Er(SeO3)Cl (Pnma, #62), at 300 K by r²SCAN => frequency below which phonons contribute 50% of κL 45 cm-1, frequency below which phonons contribute 90% of κL 144 cm-1
Ca3Ga2P4 (Pnnm, #58), at 300 K by r²SCAN => frequency below which phonons contribute 50% of κL 58 cm-1, frequency below which phonons contribute 90% of κL 161 cm-1
CaAl4Te7 (Pmn2_1, #31), at 300 K by r2SCAN+rVV10 => frequency below which phonons contribute 50% of κL 26 cm-1, frequency below which phonons contribute 90% of κL 83 cm-1
BP (R-3m, #166), at 300 K by r²SCAN => frequency below which phonons contribute 50% of κL 193 cm-1, frequency below which phonons contribute 90% of κL 344 cm-1
Ca4TiN4 (P-1, #2), at 300 K by r²SCAN => frequency below which phonons contribute 50% of κL 71 cm-1, frequency below which phonons contribute 90% of κL 231 cm-1
MgCdGe2P4 (I-4), at 600 K by r²SCAN => frequency below which phonons contribute 50% of κL 41 cm-1, frequency below which phonons contribute 90% of κL 122 cm-1
BiTeI (P3m1), at 600 K by r2SCAN+rVV10 => frequency below which phonons contribute 50% of κL 30 cm-1, frequency below which phonons contribute 90% of κL 58 cm-1
AlN (R3m, #160), at 600 K by r²SCAN => frequency below which phonons contribute 50% of κL 215 cm-1, frequency below which phonons contribute 90% of κL 436 cm-1
AgAl5Se8 (P-42m, #111), at 600 K by r2SCAN+rVV10 => frequency below which phonons contribute 50% of κL 53 cm-1, frequency below which phonons contribute 90% of κL 121 cm-1
BaZnP2O7 (P-1, #2), at 600 K by r²SCAN => frequency below which phonons contribute 50% of κL 51 cm-1, frequency below which phonons contribute 90% of κL 611 cm-1
MgCr5S8 (I-4m2, #119), at 600 K by r²SCAN => frequency below which phonons contribute 50% of κL 59 cm-1, frequency below which phonons contribute 90% of κL 152 cm-1
double perovskite Ca2CoWO6, at 600 K by r2SCAN+U => frequency below which phonons contribute 50% of κL 71 cm-1, frequency below which phonons contribute 90% of κL 264 cm-1